Computed values

Q: What does MS1 give for tetragonal Mg-Sc-Fe compound MgSc2Fe [P4/mmm, #123]?
A: The calculated band gap is 0.00 eV.